Simulation summary

When Sc2GeTe (P63/mmc) (+3.6% uniaxial strain along [11-20]) is calculated with optPBE-vdW, the density of states within about 0.2 eV of the Fermi level is 0.199 states/eV per atom, the energy relative to the unstrained cell is 8.091 meV/atom and the uniaxial stress, positive in tension is 3.117 GPa. When Ir2PtCuAl2 (C2) is calculated with SOGGA11, the density of states within about 0.2 eV of the Fermi level is 0.481 states/eV per atom. When HfAuAl (P$\bar{6}$m2) is calculated with optPBE-vdW, the density of states within about 0.2 eV of the Fermi level is 0.514 states/eV per atom, the mean Fermi velocity is 4.863 10⁵ m/s and the energy relative to the F-43m structure is -21.54 meV/atom. When Y2SnAlC (P4/mmm) is calculated with HSE06, the density of states within about 0.2 eV of the Fermi level is 0.401 states/eV per atom. We ran LDA on ordered In$_{0.75}$Al$_{0.25}$Sb$_{0.5}$As$_{0.5}$ (R3m) (+1.2% biaxial strain parallel to (0001)) and found that its density of states within about 0.2 eV of the Fermi level is 0.040 states/eV per atom. When LuNi2B2C (I4/mmm) (+1% uniaxial strain along [001]) is calculated with SCAN, the density of states within about 0.2 eV of the Fermi level is 0.489 states/eV per atom, the energy relative to the unstrained cell is 1.068 meV/atom and the uniaxial stress, positive in tension is 3.305 GPa. When NbPt2 (I4/mmm) is calculated with LDA, the density of states within about 0.2 eV of the Fermi level is 0.490 states/eV per atom and the mean Fermi velocity is 4.597 10⁵ m/s. When NbMo2Si6 (C222) is calculated with r²SCAN, the density of states within about 0.2 eV of the Fermi level is 0.265 states/eV per atom. When Sc3Zn2Ga (P-3m1) is calculated with HSEsol+SOC, the density of states within about 0.2 eV of the Fermi level is 0.500 states/eV per atom. We ran HSE12s on Ru$_2$NiAl$_3$ (P$\bar{3}$m1) (under 5 GPa pressure) and found that its density of states within about 0.2 eV of the Fermi level is 0.175 states/eV per atom. When Cu$_2$SnTe$_3$ (Imm2) (+3% (010) biaxial strain, out-of-plane dimension fixed) is calculated with AM05, the density of states within about 0.2 eV of the Fermi level is 0.178 states/eV per atom. When SnPo (F-43m) is calculated with HSE06, the density of states within about 0.2 eV of the Fermi level is 0.171 states/eV per atom and the mean Fermi velocity is 3.698 10⁵ m/s.